HSE predicts that W on Al's site in InAl3As4 (space group P-43m) (an ordered alloy) (remark: spin-orbit coupling matters here, and is left out; less sure for a partly filled d or f shell) has a charge-state transition level (+1/0) referenced to the VBM of 1.14 eV, a charge-state transition level (+1/0) under the CBM of 1.01 eV, a charge-state transition level (0/-1) referenced to the VBM of 1.78 eV and a charge-state transition level (0/-1) under the CBM of 0.37 eV.
r²SCAN with HSE06 band edges predicts that an Al atom occupying a Ta lattice site (AlTa) in ferroelectric strontium bismuth tantalate (remark: the host's gap is unsure; the carriers probably lie mostly on the host's atoms) has a charge-state transition level (0/-2) referenced to the VBM of 1.11 eV and a charge-state transition level (0/-2) under the CBM of 2.66 eV.
HISS gives the vacancy-H pair (V_Si–H_i) in 4H-silicon carbide (space group P63mc, hexagonal) (Si(k) site, total magnetization 1 μ_B (q = -2) and 0 μ_B (q = -3)) (remark: this method missed its lab check) a charge-state transition level (-2/-3) referenced to the VBM of 2.99 eV and a charge-state transition level (-2/-3) under the CBM of 0.69 eV.
r²SCAN gives the Hf-Hf pair (HfAl–HfAl) in aluminum nitride (AlN) (most stable configuration of each charge state) (remark: the spin is unsure; not checked against measurements) a charge-state transition level (0/-1) referenced to the VBM of 4.45 eV, a pressure coefficient of the (0/-1) charge transition level with respect to the valence band edge of 17 meV/GPa and a linear pressure coefficient of E_CBM − ε(0/-1) of 26 meV/GPa.
DD-RSH-CAM gives a Si atom occupying a P lattice site (SiP) in ordered In0.5Al0.5P (space group P-4m2, tetragonal) (remark: not converged with the cell's size; this method missed its lab check) a charge-state transition level (+1/0) referenced to the VBM of 0.14 eV and a charge-state transition level (+1/0) under the CBM of 2.24 eV.
HSE predicts that a K atom occupying a Ga lattice site (KGa) in gallium phosphide (GaP) (remark: not converged with the cell's size) has a charge-state transition level (0/-1) referenced to the VBM of 0.89 eV and a charge-state transition level (0/-1) under the CBM of 1.37 eV.
HSE predicts that Pd adatom on a freestanding GaS monolayer (remark: the same atoms are lower as another defect; an unsure charge correction; such values missed their lab check) has a charge-state transition level (-1/-2) referenced to the VBM of 3.44 eV, a charge-state transition level (-1/-2) under the CBM of -0.20 eV and a (-1/-2) charge transition level relative to the vacuum level of -3.33 eV.
DD-RSH-CAM predicts that a Zr atom occupying a Ga lattice site (ZrGa) in ordered Ga0.75Al0.25P (space group P-43m, cubic) (ordered alloy) (remark: less sure for a partly filled d or f shell; a charge may not be stable; this method missed its lab check) has a charge-state transition level (0/-1) referenced to the VBM of 2.27 eV and a charge-state transition level (0/-1) under the CBM of 0.10 eV.